First-principles data

Crystal & Space group & System & Method & Remark & Result \\
\hline
(10-10) Ni6Zn2Ge surface & P-62m & slab thickness = 5.9 Å & DFT (r2SCAN) & - & mean distance to the closest neighbouring atom 2.389 Å; distance between the top and bottom atomic planes of the slab 4.057 Å; minimum atomic pair distance r_min 2.348 Å \\
(110) Sc3CuO surface & Cmcm & slab thickness = 9.4 Å & HISS & doubtful: it includes the strain energy of another functional's geometry & surface energy γ 1.46 J/m2 \\